{"formula": "NaNi₂O₄", "sg": "I4₁/amd", "xc": "DFT (r2SCAN)", "volume per atom [Å3/atom]": 10.3}